Calculated properties

compound; symmetry; functional; hole density-of-states effective mass [m0]; effective density of states for holes at room temperature [cm⁻³]; energy separation between the two highest valence bands [eV]
C6H10CdN4O8S2; P2_1/c, no. 14; r2SCAN+rVV10; 7.3; 5e+20; 0.00
C8H5CuN2O2; P21/c; r2SCAN+rVV10; 16; 1.6e+21; 0.00
Li2TeO3; C2/c; r2SCAN+rVV10; 5.8; 3.5e+20; 0.00
C32H20Co2N2O8; C2/m, no. 12; r2SCAN+rVV10; 24; 3e+21; 0.00
C9H6DyN3O7; P-1, no. 2; r2SCAN+rVV10; 11; 8.6e+20; 0.02
As2OS2; P1; r2SCAN+rVV10; 0.89; 2.1e+19; 0.45
tin(II) phosphite; Cc, no. 9; r2SCAN+rVV10; 2.3; 8.6e+19; 0.74
ThSe3; P21/m; r2SCAN+rVV10; 6.3; 4e+20; 0.01